DFT results

Compound; Symmetry; Method; MgYCuP₂–MgYCuAs₂ mixing energy (P3m1 endmembers as reference) [meV atom⁻¹]
MgYCuAsP; Cm; r2SCAN+D3(BJ)-ATM; 3.585